a-GeSe, reaction Ge-Ge + H2S → Ge-SH + H-Ge of one molecule with one Ge-Ge bond, at one 2.72 Å bond picked as typical, with the attacked Ge bonded to 2 Se and 1 Ge, and the leaving Ge to 2 Se and 2 Ge at angles of 114°, 115° and 127° to the bond
functional: transition-state theory on r2SCAN+rVV10
remark: not checked against measurements; a learned potential made the glass; other bonds change too; no tunnelling or back reaction
log10 prefactor (s⁻¹, incl. ZPE term, 25 °C): 14.2
log10(k/s⁻¹) at 400 °C, with the molecule already next to the bond: 11.3
log10 prefactor (s⁻¹, incl. ZPE term, 400 °C): 13.5
log10(k/s⁻¹) at 900 °C, with the molecule already next to the bond: 12.1
log10 prefactor (s⁻¹, incl. ZPE term, 900 °C): 13.3